Computed values

At the r2SCAN molecular dynamics level, the recoil ejection of Zr from the surface of monoclinic ZrO2 (-111) slab, initially bare and then modified by exchanging O for 2 Cl (3.0 per nm²) (kick along the outward normal to the Zr atom, which has 4 Zr-O and 2 Zr-Cl bonds to the surface and lies 2.35 Å below the highest atom, 1.33 nm² cell at 0 K, one trajectory after a recoil of 20.5 eV, the departing fragment being the kicked atoms with any ligands that hung on them, less any that have broken away) (remark: may be off, as the trajectory didn't conserve energy well) shows a F_restore on the departing fragment, t = 112.32 fs of -0.15 eV/Å, a F_restore on the departing fragment, t = 172.08 fs of 4.91 eV/Å, a F_restore on the departing fragment, t = 208.84 fs of 3.10 eV/Å, a F_restore on the departing fragment, t = 244.15 fs of 1.28 eV/Å and a F_restore on the departing fragment, t = 285.1 fs of 1.98 eV/Å.